Calculated properties

According to ωB97M-V//r2SCAN+rVV10, the reaction Hf(NMe2)* + F* + Ga(NMe2)3(g) → Hf(NMe2)2* + GaF(NMe2)2(g) at a top Hf atom (originally bonded to 6 F) on ($\bar{1}$11) facet of HfF$_{4}$ (1.78 nm² cell) (remark: not checked against measurements; a state may be metastable) has a reaction energy ΔE for taking up the ligand of 0.21 eV. According to r2SCAN+rVV10, the •Si≡O3 defect near the SiO$_{2}$/Si(110) interface (4.3 Å into the amorphous SiO2 from interface 2, total charge 0, reaction: Si• + H2O → Si-OH + H) (remark: one path at one site in one model; an end point may not be fully relaxed; more than one step, with one saddle converged; the path dips below its end; not checked against measurements) has a reverse activation energy of 0.58 eV. At the GGA-PBEsol level, a single Nb adatom at a close-packed step of W(110) shows an adatom energy at the step bottom relative to the terrace of -0.773 eV. At the RPBE//rev-vdW-DF2 level, the reaction Rh(EtCp)(cod)* + O* → Rh(cyclo[CH2CH2CHCHCH2CHCHCH])(EtCp)* + OH* on Rh(211) precovered with 7.9 O per nm² (1.78 nm² cell, cod: 1,5-cyclooctadiene) (remark: the layer rearranges into a higher form than its reference, and a lower one may exist; it binds differently on the clean surface; the clean surface's cell may differ in width) shows an E$_{TS}$(covered) − E$_{TS}$(clean), both relative to the gas phase of 2.68 eV. At the r2SCAN with HSE06 band edges level, Na in an interstitial position (Na$_{i}$) in AlInP$_{2}$ (space group P$\bar{4}$m2) (with the pure elements as reservoirs) (remark: a lower state may be missing; not checked against measurements) shows a defect formation energy at mid-gap of 0.60 eV and a favored charge state for the Fermi level at the gap center of 1 e. At the r²SCAN level, the N-N pair (NC–NC) in 4H-silicon carbide (in its lowest form at each charge) (remark: the pair may not be bound; not checked against measurements) shows a relaxation volume (charge state +2, electron reservoir at the VBM) of -5.0 Å^3, a defect relaxation volume in charge state +2 at E$_{F}$ = E$_{CBM}$ of -4.3 Å^3, a linear strain dependence of the formation energy under in-plane biaxial tension on (001), defect charge +2, Fermi level pinned at the valence band edge of 51 meV/%, a lowest slope of formation energy vs. tensile strain among defect orientations, uniaxial stress along [100], charge +2, Fermi level at the valence band maximum of 17 meV/% and a max ∂E$_{form}$/∂ε for [100] uniaxial stress, tension positive, maximum taken over orientations, charge state q = +2, ε$_{F}$ = VBM of 22 meV/%. According to r²SCAN, an In atom (bonded to 6 O; 3.20 Å from the defect) at interstitial H (charge +1; as a hydroxyl; nearest metals Zn at 2.3 Å, Zn at 2.4 Å, Zn at 2.5 Å, Zn at 2.6 Å and Zn at 3.1 Å) in amorphous indium zinc oxide with an atomic In:Zn ratio of 1:5 (remark: not checked against measurements; a learned potential made the glass; without the cell's charged background, about 0.2 eV higher per unit of positive charge; with the core hole its sign may differ) has an initial-state In 1s core-level binding energy shift relative to the In average in the defect-free film of 0.10 eV and a ΔE$_{B}$(In 1s, initial state) with respect to the same site in the defect-free cell of -0.12 eV. At the optB88-vdW//rev-vdW-DF2 level, the decomposition of adsorbed Ru(CH₃C(CH₂)CH₃)Cl₃ to adsorbed RuCl₃ and CH₃C(CH₂)CH₃ species on the Al/Ru-terminated (110) surface of RuAl (remark: the same calculation in rev-vdW-DF2 missed its lab check; the barrier may be far too high, as the path may not begin at the reactant's lowest pose) shows a reaction barrier measured from the adsorbed reactant of 0.41 eV. According to DD-r2SCAN, Al on Ga's site next to Li on Zn's site in InGaZnO4 (space group P2/m) (with its cations ordered, net spin 1 μB at charge 0 and 0 μB at charge -1) (remark: the pair isn't bound at some charges; from an extrapolated curve; such values missed their lab check) has a structural relaxation energy of the q = 0 state from the atomic positions of the q = -1 state of 1.10 eV and a Huang–Rhys factor on the q = 0 potential energy surface, starting from the q = -1 structure of 29. According to HSE06 on r2SCAN geometries, an O atom (bonded to 3 In and 1 Zn; 3.42 Å from the defect) at interstitial H (charge +1; as a hydroxyl; nearest metals Zn at 2.5 Å, In at 2.6 Å, In at 2.7 Å, In at 3.1 Å and Zn at 3.1 Å) in amorphous indium zinc oxide with an atomic In:Zn ratio of 2:1 (remark: such values missed their lab check; a learned potential made the glass; includes a lasting rearrangement of the glass) has a ¹⁷O C_Q of -2.75 MHz. At the r2SCAN on HSE06 geometries level, the vacancy-Ge pair (VO–GeZr) in monoclinic zirconium oxide (charge +1, spin 1/2, on the O site with 3 Zr at a mean 2.09 Å, about C1 symmetry, nucleus: O with 1 Ge at 2.09 Å and 3 Zr at 2.15 to 2.29 Å, 2.09 Å from the atom with the most spin) (remark: this charge is never the stable one) shows a ¹⁷O quadrupole coupling constant of -2.77 MHz and a spin density integrated over the atom's Voronoi cell of 0.102 electrons. At the r2SCAN+rVV10 level, the band of the antisymmetric C-H stretch of CH3 bonded to Al (2 modes per cell) at the reacting site before the step Cl* + AlMe2* → AlMe2Cl (earlier: AlMe2Cl monomer dissociates at its bond to Cl) on bare (111)-oriented Ir (1.0 nm² cell) (remark: such values missed their lab check in r2SCAN+rVV10) shows a lower end of the band's harmonic frequency range of 3093 cm^-1 and a highest harmonic frequency in the band of 3099 cm^-1. According to optB86b-vdW on r2SCAN geometries, Fe diffusion by exchange with a vacancy in dititanium nitride (space group P4$_{2}$/mnm) (on Ti's site, paired with a vacancy of Ti, rich limits set by the pure elements or spontaneous vacancies, ignoring other compounds) (remark: the same calculation in r2SCAN missed its lab check; diffusion in real samples may be far faster) has a Q with thermal equilibrium vacancies (Ti-rich limit) of 5.74 eV and a Q with thermal equilibrium vacancies (N-rich limit) of 3.56 eV. According to r2SCAN+rVV10//rev-vdW-DF2, the reaction Ru(Me-amd)2(CO)2* → Ru(Me-amd)(CO)2* + Me-amd* on Ru(0001) precovered with 7.5 O per nm² (1.59 nm² cell, Me-amd: N,N'-dimethylacetamidinate) (remark: the same calculation in rev-vdW-DF2 missed its lab check on clean surfaces' barriers; the barrier may be far too high, as the path may not begin at the reactant's lowest pose) has a reaction barrier measured from the adsorbed reactant of 1.86 eV and a transition-state level on the energy profile, with the gas-phase reactant as zero of -2.44 eV. At the HSE06 on r2SCAN geometries level, an O atom (bonded to 1 In and 2 Ga; 2.62 Å from the defect) at an O vacancy (charge 0; the missing O was bonded to 3 Ga; nearest metals Ga at 1.5 Å, Ga at 1.5 Å, Ga at 2.4 Å, Ga at 3.0 Å and Ga at 3.0 Å) in amorphous indium gallium oxide with an atomic In:Ga ratio of 1:2 (remark: such values missed their lab check; a learned potential made the glass) shows a ¹⁷O C_Q of 4.75 MHz. At the harmonic transition-state theory on RPBE//rev-vdW-DF2 level, the reaction CH3* → CH2* + H* on Si-terminated PtSi(011) (axes b < a < c) precovered with 15.8 Si per nm² (1.58 nm² cell) (remark: the surface itself rearranges; the layer rearranges into a lower form than its reference; the barrier may be too high, as the path starts above the reactants' lowest state; the search may have missed a lower arrangement of the layer) shows a log₁₀ of the forward rate constant k$_{f}$ (s⁻¹) at 200 °C of -10.8, a log₁₀ of the forward rate constant k$_{f}$ (s⁻¹) at 300 °C of -6.7 and a log₁₀ of the forward rate constant k$_{f}$ (s⁻¹) at 400 °C of -3.8. At the r2SCAN+rVV10 with PBEsol's Born charges and ε∞ level, K/Ta co-doped perovskite BaTiO$_{3}$ (1 K_Ba + 1 Ta_Ti per 8 f.u.) (one quasi-random cell, stress-free, space group Cm, pseudocubic axes a ≤ b ≤ c, single domain at 0 K and fixed strain) (remark: this method missed its lab check; the cell is polar, so this may be a frozen ferroelectric's response) shows a mean static relative permittivity of 51.7, a static relative permittivity along the a axis of 53.4, a static relative permittivity along the b axis of 53.4 and a static dielectric constant along c of 48.3. According to ωB97M-V//r2SCAN+rVV10, the ligand transfer F* + Al(CH3)3 → CH3* + AlF(CH3)2, which hands CH3 to a top Zr atom (originally bonded to 6 F; already with 1 CH3 in place of as many F) on β-ZrF$_{4}$ (100) surface (1.54 nm² cell) (remark: not checked against measurements) has an initial-state adsorption energy E$_{ads}$ (negative values indicate binding) of -1.11 eV, a ΔE from separated reactants to adsorbed products, prior to desorption of -0.74 eV and an energy change of reaction at infinite separation of reactants and products, using the lowest-energy form of the surface found of 0.41 eV. According to HSE06-D3(BJ)//r2SCAN+rVV10, the reaction Ge-O-H* + AlMe3 → Ge-O-AlMe2* + CH4 (next cycle's ligand exchange; following O-H* + GeCl4 → O-GeCl3* + HCl and then O-GeCl3* + H2O → O-GeCl2(OH)* + HCl and then O-GeCl2(OH)* + H2O → O-GeCl(OH)2* + HCl and then O-GeCl(OH)2* + H2O → O-Ge(OH)3* + HCl; the grafted Ge is bonded to one O of the surface) on α-cristobalite SiO$_{2}$(101) at a hydroxyl coverage of 4.9 nm⁻² (one OH per silanol Si) (1.63 nm² cell) (remark: not checked against measurements) has an initial-state adsorption energy ΔE$_{ads}$ (negative if energetically favourable) of -1.18 eV, a ΔE$_{rxn}$ (separated reactants → separated products) of -1.96 eV, a reaction energy at the best site found, after byproduct desorption and relative to the separated reactants of -2.54 eV, a reaction energy ΔE$_{r}$ before product desorption, referenced to the separated reactants of -2.25 eV and a desorption energy E$_{des}$ of the gaseous product of 0.29 eV. At the rev-vdW-DF2 level, Al(N(CH3)2)(acac) adsorbed on Al/Cu-terminated θ-CuAl2(101) (acac: acetylacetonate) shows a longest Al-O bond length in the adsorbate of 1.83 angstrom, a longest C-O bond length in the adsorbate of 1.50 angstrom, a d(Al–N) in the adsorbate of 1.96 angstrom and a longest C-N bond length in the adsorbate of 1.49 angstrom. According to rev-vdW-DF2, AlH(CH$_{3}$)$_{2}$* on Al/Cu-terminated η2-CuAl(001), Miller indices in the b < c < a setting (remark: this method missed its lab check) has a ΔE$_{ads}$ (negative for stable adsorption) of -1.75 eV and a formation energy referenced to solid Al and gas-phase CH$_{4}$ and H$_{2}$ of 0.04 eV. According to HSE, a Si dangling bond (backed by three Si) with added OH near the interface of SiO2 on Si0.75Ge0.25(001) strained to Si (0.8 Å into the Si0.75Ge0.25 from interface 2) (remark: one site in one model; its depth differs with its charge) has a total spin magnetic moment (q = 0) of 0.00 μB. At the HSE level, Ga on Hf's site near the interface of amorphous HfO2 on amorphous InGa3Zn2O8 (0.8 Å into the amorphous HfO2 from interface 2, at a site bonded to 6 O) (remark: one site in one model; a metastable level; this method missed its lab check) shows a charge transition level above the a-InGa$_{3}$Zn$_{2}$O$_{8}$ VBM for 0 → -1, at the fixed geometry of the initial charge state of 2.26 eV, an ionic relaxation energy in charge state -1 after a vertical transition from charge state 0 of 1.51 eV and a ΔQ between the relaxed geometries of charge states 0 and -1 of 4.6 amu^½ Å. According to G0W0@ωB97X-D3(BJ)//ωB97X-D3(BJ), gaseous InCl2I (name: dichloroiodoindium) (remark: not checked against measurements) has a binding energy of the occupied level numbered 2 from the HOMO, degenerate sets counted once of 11.4 eV, a binding energy of the occupied level numbered 3 from the HOMO, degenerate sets counted once of 11.9 eV, a binding energy of the occupied level numbered 4 from the HOMO, degenerate sets counted once of 12.4 eV, a binding energy of the occupied level numbered 5 from the HOMO, degenerate sets counted once of 12.6 eV, a binding energy of the occupied level numbered 6 from the HOMO, degenerate sets counted once of 13.0 eV and a binding energy of the occupied level numbered 7 from the HOMO, degenerate sets counted once of 15.1 eV.